{"formula": "β-Si3N4(0001) with 6.0 Si-H and 6.0 NH per nm²", "case": "reaction Si-H* + MoCl5 → Si-Cl* + MoHCl4, 1.50 nm² cell, gas at 10 Pa", "xc": "transition-state theory on r²SCAN+rVV10", "remark": "this method missed its lab check on sticking probabilities; includes a rearrangement of the surface; the adsorbed molecule has a nearly broken bond; with estimated vibrations", "Arrhenius activation energy of the reaction from the adsorbed state (250 °C) [eV]": 1.22, "log10 of the prefactor of the reaction from the adsorbed state in s⁻¹ (250 °C)": 12.1, "log10 of the rate constant of the reaction from the adsorbed state in s⁻¹ (250 °C)": 0.3}
{"formula": "bare (111) face of copper", "case": "reaction Ru(tmm)(CO)3 → Ru(tmm)(CO)2* + CO* (Ru(tmm)(CO)3 = tricarbonyl(trimethylenemethane)ruthenium) at a full inhibitor layer of ethanol (bound by EtOH → C2H5O* + ½ H2; 4.7 per nm²), 1.48 nm² cell, gas at 10 Pa", "xc": "transition-state theory on optB88-vdW//r²SCAN+rVV10", "remark": "not checked against measurements; the inhibitors move aside, over an unknown barrier; the top may be a constrained point on the way into the layer; with estimated vibrations", "Arrhenius activation energy of the reaction from the adsorbed state (250 °C) [eV]": 1.51, "log10 of the rate constant of the reaction from the adsorbed state in s⁻¹ (250 °C)": -1.9, "log10 of the reverse rate constant in s⁻¹ (250 °C)": 7.0, "log10 of the forward rate per site in s⁻¹, ignoring the reverse reaction (250 °C)": -11.7}
{"formula": "bare TiN(100)", "case": "reaction Mo(CO)6 → Mo(CO)5* + CO* at a full inhibitor layer of hexanethiol (bound by HexSH → C6H13S* + ½ H2; 5.6 per nm²), less one molecule per cell,, 1.78 nm² cell, gas at 10 Pa", "xc": "transition-state theory on r²SCAN+rVV10", "remark": "not checked against measurements; from a constrained structure, not a true saddle; the final products' energy is unknown; with estimated vibrations", "log10 of the net rate per site in s⁻¹, ignoring competing reactions (150 °C)": -69.5, "log10 of the net rate per site in s⁻¹, ignoring competing reactions (250 °C)": -56.6, "log10 of the net rate per site in s⁻¹, ignoring competing reactions (350 °C)": -47.8}
{"formula": "amorphous HfO2 with 6.7 OH per nm²", "case": "reaction HfCl4 → HfCl3* + Cl* at a full inhibitor layer of butyl(dimethylamino)dimethylsilane (bound by SiMe2(nBu)(NMe2) + H* → SiC6H15* + C2H7N; 2.5 per nm²), less one molecule per cell,, 1.19 nm² cell", "xc": "r²SCAN+rVV10", "remark": "an unconfirmed saddle; one patch of a glass that a learned potential made", "reacting Hf-O distance at the transition state [Å]": 3.20, "reacting Cl-Hf distance at the transition state (shorter of two) [Å]": 2.62, "reacting Cl-Hf distance at the transition state (longer of two) [Å]": 3.91}